Simulation summary

r2SCAN-D4//ωB97X-D3(BJ) run on gaseous Ir(acac)(cod), name: (acetylacetonato)(1,5-cyclooctadiene)iridium (remark: not checked against measurements) finished: vertical ionisation energy (VIE) = 6.78 eV, adiabatic IP = 6.69 eV, adiabatic electron affinity (EA_a) = 0.42 eV, vertical electron detachment energy of the anion = 0.53 eV
r2SCAN-D4//ωB97X-D3(BJ) run on gaseous Co(NH2)2, name: diamidocobalt (remark: not checked against measurements) finished: vertical ionisation energy (VIE) = 7.81 eV, adiabatic IP = 7.58 eV, adiabatic electron affinity (EA_a) = 1.02 eV, vertical electron detachment energy of the anion = 1.22 eV
ωB97M-V//ωB97X-D3(BJ) run on gaseous Ge(NMe2)3, name: tris(dimethylamido)germanium (remark: not checked against measurements) finished: vertical ionisation energy (VIE) = 6.48 eV, adiabatic IP = 5.60 eV, vertical electron affinity = 0.87 eV, adiabatic electron affinity (EA_a) = 1.87 eV, vertical electron detachment energy of the anion = 2.49 eV
CCSD(T)//ωB97X-D3(BJ) run on gaseous Bi(OMe), name: methoxobismuth (remark: not checked against measurements) finished: vertical ionisation energy (VIE) = 7.61 eV, adiabatic IP = 7.57 eV, vertical electron affinity = 1.08 eV, adiabatic electron affinity (EA_a) = 1.26 eV, vertical electron detachment energy of the anion = 1.25 eV
PBE0-D3(BJ)//ωB97X-D3(BJ) run on gaseous SiMe2(nBu), name: butyldimethylsilicon (remark: not checked against measurements) finished: vertical ionisation energy (VIE) = 7.05 eV, adiabatic IP = 5.74 eV, vertical electron affinity = 0.18 eV, vertical electron detachment energy of the anion = 1.34 eV
B2GP-PLYP-D3(BJ)//ωB97X-D3(BJ) run on gaseous Al(EtCp)Me, name: (ethylcyclopentadienyl)(methyl)aluminium (remark: not checked against measurements) finished: vertical ionisation energy (VIE) = 5.93 eV, adiabatic IP = 4.86 eV, vertical electron affinity = 0.27 eV, EA (adiabatic, to the rearranged anion) = 1.06 eV, vertical photodetachment energy of the anion in its rearranged form = 1.92 eV
B2GP-PLYP-D3(BJ)//ωB97X-D3(BJ) run on gaseous SiF(NMe2)3, name: tris(dimethylamino)fluorosilane (remark: not checked against measurements) finished: vertical ionisation energy (VIE) = 8.37 eV, adiabatic IP = 7.45 eV
B2GP-PLYP-D3(BJ)//ωB97X-D3(BJ) run on gaseous SO3, name: sulfur trioxide finished: vertical ionisation energy (VIE) = 12.80 eV, adiabatic electron affinity (EA_a) = 2.21 eV
ωB97M-V//ωB97X-D3(BJ) run on gaseous Ir(O)H, name: hydridooxoiridium (remark: not checked against measurements) finished: vertical ionisation energy (VIE) = 9.37 eV, adiabatic IP = 9.34 eV, vertical electron affinity = 1.84 eV, adiabatic electron affinity (EA_a) = 2.07 eV, vertical electron detachment energy of the anion = 2.21 eV
B2GP-PLYP-D3(BJ)//ωB97X-D3(BJ) run on gaseous WH2F, name: fluorodihydridotungsten (remark: not checked against measurements) finished: vertical ionisation energy (VIE) = 8.67 eV, adiabatic IP = 8.46 eV, vertical electron affinity = 0.51 eV, adiabatic electron affinity (EA_a) = 0.97 eV, vertical electron detachment energy of the anion = 1.66 eV
B2GP-PLYP-D3(BJ)//ωB97X-D3(BJ) run on gaseous HfCl3(NHtBu), name: (tert-butylamido)trichlorohafnium (remark: not checked against measurements) finished: vertical ionisation energy (VIE) = 9.36 eV, adiabatic IP = 8.80 eV, vertical electron affinity = -0.09 eV, adiabatic electron affinity (EA_a) = 0.50 eV, vertical electron detachment energy of the anion = 1.63 eV
ωB97M-V//ωB97X-D3(BJ) run on gaseous TiCl2(OH)2, name: dichlorodihydroxotitanium (remark: not checked against measurements) finished: vertical ionisation energy (VIE) = 11.29 eV, adiabatic IP = 10.54 eV, vertical electron affinity = 1.23 eV, adiabatic electron affinity (EA_a) = 2.02 eV, vertical electron detachment energy of the anion = 2.68 eV
B2GP-PLYP-D3(BJ)//ωB97X-D3(BJ) run on gaseous SiF3(OH), name: trifluoro(hydroxy)silane (remark: not checked against measurements) finished: vertical ionisation energy (VIE) = 13.87 eV, adiabatic IP = 12.79 eV
B2GP-PLYP-D3(BJ)//ωB97X-D3(BJ) run on gaseous Mo(NtBu)Br, name: bromo(tert-butylimido)molybdenum (remark: not checked against measurements; spin-contaminated) finished: vertical ionisation energy (VIE) = 7.90 eV, adiabatic IP = 7.22 eV, vertical electron affinity = 1.26 eV, adiabatic electron affinity (EA_a) = 1.37 eV, vertical electron detachment energy of the anion = 1.42 eV
CCSD(T)//ωB97X-D3(BJ) run on gaseous RuI2, name: ruthenium diiodide (remark: not checked against measurements) finished: vertical ionisation energy (VIE) = 8.91 eV, adiabatic electron affinity (EA_a) = 2.98 eV
r2SCAN-D4//ωB97X-D3(BJ) run on gaseous TaF3, name: tantalum trifluoride (remark: not checked against measurements) finished: vertical ionisation energy (VIE) = 8.09 eV, adiabatic IP = 7.97 eV, vertical electron affinity = 0.45 eV, adiabatic electron affinity (EA_a) = 0.76 eV, vertical electron detachment energy of the anion = 1.16 eV
PBE0-D3(BJ)//ωB97X-D3(BJ) run on gaseous Ru(EtCp)(CO)2, name: dicarbonyl(ethylcyclopentadienyl)ruthenium (remark: not checked against measurements) finished: vertical ionisation energy (VIE) = 7.01 eV, adiabatic ionization energy (rearranged cation) = 6.68 eV, vertical electron affinity = 1.24 eV, adiabatic electron affinity (EA_a) = 1.73 eV, vertical electron detachment energy of the anion = 2.21 eV
r2SCAN-D4//ωB97X-D3(BJ) run on gaseous InH3(PH3), name: trihydrido(phosphine)indium (remark: not checked against measurements) finished: vertical ionisation energy (VIE) = 9.50 eV, ionization energy (adiabatic, cation in loosely held pieces) = 7.30 eV, AEA to a weakly bound anionic complex of fragments = 0.36 eV, vertical detachment energy of the anion (weakly bound fragments) = 1.43 eV
B2GP-PLYP-D3(BJ)//ωB97X-D3(BJ) run on gaseous SiH, name: silylidyne radical (remark: not checked against measurements) finished: vertical ionisation energy (VIE) = 7.86 eV, vertical electron affinity = 1.13 eV, vertical electron detachment energy of the anion = 1.14 eV
CCSD(T)//ωB97X-D3(BJ) run on gaseous Ni(CO), name: carbonylnickel (remark: not checked against measurements; a large triples correction) finished: vertical ionisation energy (VIE) = 8.03 eV
CCSD(T)//ωB97X-D3(BJ) run on gaseous IrCl2(OH), name: dichloro(hydroxo)iridium (remark: not checked against measurements; a ground state's spin is unsure) finished: vertical ionisation energy (VIE) = 9.24 eV, adiabatic IP = 9.14 eV, vertical electron affinity = 2.10 eV, adiabatic electron affinity (EA_a) = 2.97 eV
r2SCAN-D4//ωB97X-D3(BJ) run on gaseous Al(NMe2), name: (dimethylamido)aluminium (remark: this method's mean absolute error is over its lab check's limit) finished: vertical ionisation energy (VIE) = 8.01 eV
ωB97M-V//ωB97X-D3(BJ) run on gaseous FeCl, name: iron monochloride (remark: not checked against measurements; a ground state's spin is unsure) finished: vertical ionisation energy (VIE) = 7.96 eV, adiabatic IP = 7.82 eV, vertical electron affinity = 1.71 eV, adiabatic electron affinity (EA_a) = 1.76 eV
B2GP-PLYP-D3(BJ)//ωB97X-D3(BJ) run on gaseous Pt(OAc)2, name: bis(acetato)platinum (remark: not checked against measurements) finished: vertical ionisation energy (VIE) = 8.97 eV, adiabatic IP = 8.80 eV, adiabatic electron affinity (EA_a) = 1.44 eV, vertical electron detachment energy of the anion = 3.61 eV
ωB97M-V//ωB97X-D3(BJ) run on gaseous MoCpCl(CO), name: carbonylchloro(cyclopentadienyl)molybdenum (remark: not checked against measurements) finished: vertical ionisation energy (VIE) = 7.33 eV, vertical electron affinity = 1.23 eV, adiabatic electron affinity (EA_a) = 1.47 eV, vertical electron detachment energy of the anion = 1.84 eV
r2SCAN-D4//ωB97X-D3(BJ) run on gaseous ZnH(SiH3), name: hydrido(silyl)zinc (remark: not checked against measurements) finished: vertical ionisation energy (VIE) = 9.44 eV, adiabatic IP = 8.94 eV, adiabatic electron affinity (EA_a) = 0.20 eV, vertical electron detachment energy of the anion = 0.84 eV
ωB97M-V//ωB97X-D3(BJ) run on gaseous TaMe, name: methyltantalum (remark: not checked against measurements) finished: vertical ionisation energy (VIE) = 7.02 eV, adiabatic IP = 7.00 eV, vertical electron affinity = 0.40 eV, adiabatic electron affinity (EA_a) = 0.49 eV, vertical electron detachment energy of the anion = 0.55 eV
ωB97M-V//ωB97X-D3(BJ) run on gaseous SnF3Cl, name: chlorotrifluorotin (remark: not checked against measurements) finished: vertical ionisation energy (VIE) = 13.25 eV, adiabatic IP = 12.45 eV, vertical electron affinity = 1.34 eV, adiabatic electron affinity (EA_a) = 2.52 eV, vertical electron detachment energy of the anion = 3.93 eV
r2SCAN-D4//ωB97X-D3(BJ) run on gaseous SnH(OH)3, name: hydridotrihydroxotin (remark: not checked against measurements) finished: vertical ionisation energy (VIE) = 10.44 eV, adiabatic IP = 9.97 eV, adiabatic electron affinity (EA_a) = 0.77 eV, vertical electron detachment energy of the anion = 2.09 eV
ωB97M-V//ωB97X-D3(BJ) run on gaseous SeO2Cl2, name: dichlorodioxoselenium (remark: not checked against measurements) finished: vertical ionisation energy (VIE) = 12.11 eV, adiabatic IP = 11.43 eV, vertical electron affinity = 2.02 eV, vertical electron detachment energy of the anion = 4.91 eV
B2GP-PLYP-D3(BJ)//ωB97X-D3(BJ) run on gaseous Ir(CO), name: carbonyliridium (remark: not checked against measurements) finished: vertical ionisation energy (VIE) = 8.80 eV, adiabatic IP = 8.76 eV
B2GP-PLYP-D3(BJ)//ωB97X-D3(BJ) run on gaseous B(CO), name: carbonylboron (remark: not checked against measurements) finished: vertical ionisation energy (VIE) = 9.68 eV, adiabatic IP = 8.63 eV, vertical electron affinity = 1.57 eV, adiabatic electron affinity (EA_a) = 1.71 eV, vertical electron detachment energy of the anion = 1.78 eV